1. CaMgAg6 (space group #123): r²SCAN density 7.81 g/cm³, cohesive energy 2.74 eV/atom, states at Fermi level 0.344 per eV per atom
2. tolovkite (IrSbS): r2SCAN+rVV10 density 10.37 g/cm³, energy above competing phases -119 meV/atom, cohesive energy 5.09 eV/atom [lab value: density 10.5 g/cm³ (tolovkite, calculated from X-ray cell)]
3. NaLiZnTe2 (space group #119): r2SCAN+rVV10 density 4.45 g/cm³, energy above competing phases 72 meV/atom, cohesive energy 2.73 eV/atom
4. Na2H(OH) (space group #6): GGA-PBEsol density 1.81 g/cm³